Simulation summary

r²SCAN ΔSCF on r²SCAN+rVV10 geometries run on adsorbate-free Mo (110) facet, surface Mo atom (bonded to 10 Mo, and to 3 C of the adsorbate; level with the adsorbate-free surface's top heavy atom) beside intact adsorbed PhSH, θ = 0.89 nm⁻² (remark: its lab check passed, but had no case like this; at best metastable, as a reacted form is lower) finished: molybdenum 3d5/2 electron binding energy below the Fermi level after calibration against a single experimental peak = 227.69 eV, Mo 3d5/2 BE shift from the substrate signal = -0.21 eV, Mo 3d5/2 initial-state shift vs. the substrate line = -0.15 eV, ΔBE_final(Mo 3d5/2) vs. substrate peak = -0.06 eV